First-principles data

NiAl (space group Pmmn) was studied in optB88-vdW (remark: doubtful: it includes the strain energy of another functional's geometry), where its relative energy E_rel vs. the CsCl-type polymorph equals 62.45 meV/atom.